Computed values

[HSE06] an O vacancy in amorphous InGaZnO4 (cooled at 3 K/ps), mean over 5 sites with 2 In + 1 Ga + 1 Zn around the O site, Fermi level at the conduction band minimum, against ½O2 (remark: a learned potential made the glass; not checked against measurements): formation energy in charge state +2 = 3.43 eV